First-principles data

* CrTlTe2 (P-3m1, trigonal): r²SCAN max. atomic moment 3.27 Bohr magnetons, net magnetization 0.31 T, absolute value of the spin polarization at EF 71 %, magnetic energy difference ΔE = E_other − EFM (lowest-energy other order) 0.0 meV per magnetic atom
* HfLi2O3 (C2/c, monoclinic): HSE06 calculated minimum vertical gap between the valence and conduction bands 6.10 eV